DFT results

According to PET-OMAD-S (machine-learned potential), a Bi dopant on a Mo site in Al5 Mo1 (P6322) (1 in every 8 substituted) has a substitution energy of 4.13 eV.
At the HSE06 level, an Y dopant on a La site (15-fold site) in La4 Pd2 Sn5 (C2/m) (1 in every 12 substituted) shows a substitution energy of 0.36 eV.
At the rev-vdW-DF2 level, Ga substituting for Sn in SnSb2Te4 (R-3m) (1 in 4) shows a substitution energy of 0.23 eV.
According to HSE06, a Bi dopant on a Sb site (7-fold site) in Ba5 Sb4 (P21/c) (1 in every 16 substituted) has a substitution energy of 0.31 eV.
According to HSE06, a Rh dopant on a Si site in eulytine (Bi4Si3O12) (1 in every 6 substituted) (remark: doubtful: it includes the strain energy of another functional's geometry) has a substitution energy of 9.25 eV.
According to r²SCAN+D3(BJ)-ATM, a Mo dopant on a Ge site in orthorhombic perovskite ZnGeO3 (1 in every 8 substituted) has a substitution energy of -0.06 eV.
According to r2SCAN, a Sn dopant on a Ga site in AuCu3-type ScGa3 (1 in every 24 substituted) has a substitution energy of 0.70 eV.
At the r2SCAN level, a Pt dopant on a Nb site in Nb2AlC MAX phase (P63/mmc) (1 in every 16 substituted) shows a substitution energy of 2.03 eV.
At the optPBE-vdW level, an Ag dopant on an Au site (6-fold site) in Au7 Cu1 In2 Sb2 (Fmmm) (1 in every 14 substituted) shows a substitution energy of 0.53 eV.
At the r²SCAN+D3(BJ) level, a Nb dopant on a Mo site (next to 2 S, 3 Se and 1 Te) in Mo4 S2 Se5 Te1 (Pm) (1 in every 16 substituted) shows a substitution energy of -0.73 eV.
At the PET-OMAD-S (machine-learned potential) level, N substituting for S in HgCdSTe (R3m) (1 in 7) shows a substitution energy of 3.08 eV.
According to HSE06, a Sb dopant on a Si site in Ni3 Si1 (Pm-3m) (1 in every 8 substituted) has a substitution energy of 1.14 eV.